DD-PBE0 on HSE06 geometries predicts that a substitutional zinc impurity at the aluminum site neighboring a substitutional carbon impurity at the aluminum site in corundum (aluminium oxide) (charge -1, spin 1/2, about C1 symmetry, nucleus: O with 1 C at 1.40 Å and 3 Al at 1.97 to 2.12 Å, 1.4 Å from the atom with the most spin) has an isotropic ¹⁷O HFCC of -16.9 MHz, an anisotropic ¹⁷O hyperfine coupling constant b (A∥ = a + 2b) of -12.5 MHz, a nuclear quadrupole coupling constant of ¹⁷O of -8.72 MHz and a local spin population from Voronoi analysis of 0.060 electrons.
r²SCAN+rVV10 gives an α-In2Se3-type monolayer of Al2SSe2 (Se-Al-S-Al-Se from the bottom) (in a form with sixfold metals and the middle anion centred (AbCaB), on its own relaxed lattice) (remark: not checked against measurements) an energy difference ΔE with respect to the polar phase of 375.90 meV per 5-atom cell.
r²SCAN gives interstitial O near the interface of amorphous HfO2 on amorphous In2O3 (0.0 Å into the amorphous HfO2 from interface 1, bonded to 1 Hf + 2 O at charge +2, bonded to 2 Hf + 1 In at charge -2) (remark: one site in one model; not converged with the cell's size; the same calculation in HSE06 missed its lab check) a disproportionation energy U_eff for 2 D^q → D^(q+1) + D^(q−1), q = +1 of 0.13 eV, a disproportionation energy U_eff for 2 D^q → D^(q+1) + D^(q−1), q = 0 of 1.06 eV and a disproportionation energy U_eff for 2 D^q → D^(q+1) + D^(q−1), q = -1 of -0.60 eV.
harmonic transition-state theory on RPBE//rev-vdW-DF2 gives the reaction Ru(cyclo[CCHCHCHCH])* → Ru* + cyclo[CCHCHCHCH]* on Ru/Si-terminated CsCl-type RuSi(110) precovered with 14.4 Si per nm² (0.97 nm² cell) (remark: the surface itself rearranges; the layer rearranges into a higher form than its reference, and a lower one may exist; an adsorbed state may be short-lived; only an estimate, as no saddle converged) a log10 k_fwd (s⁻¹) at 200 °C of -6.9, a log10 k_fwd (s⁻¹) at 300 °C of -3.3 and a log10 k_fwd (s⁻¹) at 400 °C of -0.8.
PBEsol on r²SCAN geometries gives a substitutional indium impurity at the nitrogen site in Ta4N5 (No. 87) (lowest-energy inequivalent site) (remark: not checked against measurements) an In impurity formation energy, referenced to bulk In and N2 of 6.09 eV.
r²SCAN gives an In atom (with a share of the trapped electrons; neighbours O at 2.14, 2.18, 2.19 and 2.24 Å; nearest metal In at 3.04 Å; 4.88 Å from the defect) at interstitial H (charge -1; as a hydroxyl; nearest metals In at 2.3 Å, In at 2.7 Å, In at 2.7 Å, In at 2.8 Å and In at 3.1 Å) in amorphous In2O3 (remark: a learned potential made the glass; it may ionize in a larger cell; metals trap two of the electrons, and in HSE06 such forms are almost never as stable as charge +1; includes a lasting rearrangement of the glass) a number of s electrons gained within the atom's sphere on introducing the defect of 0.10.
r²SCAN+rVV10 predicts that a ferroelectric o-phase (Pca21) Hf0.5Zr0.5O2 (001) layer between two grounded Ta-terminated TaN (111) contacts (8 cation planes thick, ordered alloy, rock-salt TaN strained to fit the film, abrupt single-domain model, polarization counted from cubic fluorite, with 1/2 O removed and 1/2 N added for each outermost cation at its top interface) (remark: not checked against measurements; an electrode reconstructed; a band edge is near the Fermi level in r2SCAN+rVV10, so carriers may spill into the film; electrons in the film probably pin an interface's barrier) has an up-minus-down polarization difference in n-type SBH, averaged over both electrodes of -1.04 eV.
r²SCAN on HSE06 geometries gives a substitutional zirconium impurity at the hafnium site neighboring a substitutional scandium impurity at the hafnium site in baddeleyite-type hafnium dioxide (charge 0, spin 1/2, about C1 symmetry, nucleus: O with 3 Hf at 2.04 to 2.18 Å, 2.71 Å from the atom with the most spin) a local spin population from Voronoi analysis of 0.069 electrons.